crystal; system; theory; remark; quadrupole coupling C_Q of ¹¹⁵In [MHz]
amorphous InGaZnO4; "In atom (bonded to 5 O; 3.45 Å from the defect) at an O vacancy (charge 0; the missing O was bonded to 1 In, 1 Ga and 1 Zn; nearest metals In at 1.6 Å, Ga at 1.6 Å, Zn at 2.7 Å, Zn at 3.1 Å and Ga at 3.4 Å)"; HSE06 on r2SCAN geometries; "such values missed their lab check, which had only other elements; a learned potential made the glass"; 124